K3TlF4 in Pm-3m by r2SCAN -> hole effective mass in the heaviest direction 0.61 m_e, separation ΔE between the top valence band and the next lower band at the hole band edge 2.87 eV, closest approach in energy of the next band to the lowest conduction band in the vicinity of the CBM 1.09 eV, smallest energy separation to the next band among states near the valence band maximum 2.77 eV, max(⟨m_e*⟩, ⟨m_h*⟩) 0.74 m_e, electron–hole mass asymmetry (larger mean mass divided by smaller) 1.22
ScTaO3F2 in Pba2 by a learned potential, on a structure that the potential relaxed and DFT didn't -> volume of the MLFF-optimized structure without DFT optimization 12.97 A^3/atom, MLIP formation energy (MLIP-relaxed structure, no DFT relaxation) -3.618 eV atom⁻¹, energy relative to competing phases from a machine-learning potential, on a geometry optimized with the potential but not with DFT 49 meV/atom